First-principles data

| Crystal | Space group | System | Theory | Remark | Result |
|---|---|---|---|---|---|
| AgTi<sub>4</sub> | I4/mmm | - | DFT (PBEsol) | without LO-TO splitting | highest zone-center phonon frequency 259 cm⁻¹ |
| ordered Ge<sub>0.75</sub>Sn<sub>0.25</sub> | P3m1 | - | WC | - | calculated band gap 0.0 eV |
| silicon(IV) bromide | I-43m | - | PBE0-1/3 | - | calculated smallest direct gap 7.023 eV |
| infinite-layer SrCuO2 | P4/mmm | - | DFT (r2SCAN) | - | density of states within about 0.2 eV of the Fermi level 0.175 states/eV per atom; mean Fermi velocity 6.890 10⁵ m/s; shear modulus (Hill average) 74.01 GPa; Young's modulus (Hill average) 185.2 GPa; elastic constant C11 272.3 GPa; elastic constant C12 122.7 GPa |
| NaScAg2Cl6 | R3 | - | HSEsol+SOC | - | calculated band gap 4.2 eV |
| Fe<sub>2</sub>Co<sub>3</sub>Ge | P-3m1 | - | r2SCAN+rVV10 | - | formation energy -0.2 eV per atom |
| YZnAsO | P4/nmm | - | DFT (r2SCAN) | - | volume 17 Å³ per atom |
| ErLuV2O8 | I-4 | - | DFT (r2SCAN) | doubtful | hole mass (harmonic mean over directions) 3.895 m_e |
| H<sub>4</sub>NF | P-43m | applied [110]–[001] shear of +4.5% | SevenNet-0 (machine-learned potential) | - | energy relative to the unstrained cell 0.007 meV/atom; shear stress 0.044 GPa |
| Hf2ZrSe4Te2 | P3m1 | - | optB88-vdW | doubtful: it includes the strain energy of another functional's geometry | formation energy -1.2 eV per atom |
| Rh<sub>4</sub>NiAu | P4/mmm | - | AM05+SOC | - | density of states within about 0.2 eV of the Fermi level 1.690 states/eV per atom |
| Pd<sub>2</sub>InHf | Cmmm | - | DFT (r2SCAN) | - | density of states within about 0.4 eV of the Fermi level 0.450 states/eV per atom |
| HfRu3B | Pm-3m | - | rev-vdW-DF2 | without LO-TO splitting | highest zone-center phonon frequency 648 cm⁻¹ |
| ScAg<sub>2</sub>Zn<sub>3</sub> | P6/mmm | - | TM | - | formation energy -0.2 eV per atom |
| SnHfO<sub>4</sub> | Pmmm | - | MACE-MPA-0+D3(BJ) (machine-learned potential) | without LO-TO splitting | highest zone-center phonon frequency 765 cm⁻¹ |
| TaNb<sub>2</sub>Pd<sub>6</sub>Al<sub>3</sub> | Cmmm | - | DFT (r2SCAN) | - | formation energy -0.6 eV per atom |
| K<sub>2</sub>AgRhH<sub>6</sub> | P-3m1 | - | DFT (PBEsol) | - | shear modulus (Hill average) 11.80 GPa; Young's modulus (Hill average) 30.36 GPa; elastic constant C11 36.10 GPa; elastic constant C12 11.37 GPa; elastic constant C13 0.73 GPa |
| Ta<sub>3</sub>V<sub>3</sub>CN<sub>2</sub> | P3m1 | - | hybrid DFT (HSE06) | - | calculated band gap 0.0 eV |
| CaHfO3 | R-3 | - | DFT-LDA | - | calculated smallest direct gap 4.998 eV |
| YNi<sub>2</sub>GeP | I4mm | - | DFT (PBEsol) | - | elastic constant C33 234.5 GPa; elastic constant C44 90.40 GPa; Drude plasma energy (mean over directions) 4.704 eV; Drude plasma energy (in the basal plane) 4.113 eV; Drude plasma energy (along c) 5.706 eV; resistivity times mean free path, ρλ (mean over directions) 12.09 10⁻¹⁶ Ω m² |
| NiAu<sub>3</sub> | P4/mmm | -4.5% equibiaxial strain in (001) | DFT (PBEsol) | - | volume 15 Å³ per atom |
| Zr2N2Se | P63/mmc | - | DFT (PBEsol) | - | volume 15 Å³ per atom |
| In2GaAsPSb | Cm | +3.38% shear strain between [100] and [010] | PET-MAD-S 1.6 (machine-learned potential) | - | lowest optical phonon at the zone centre (negative if imaginary) 54.69 cm⁻¹ |
| ordered Zr<sub>0.5</sub>Ti<sub>0.5</sub> | P-3m1 | 4/4 superlattice | DFT (r2SCAN) | - | calculated band gap 0.0 eV |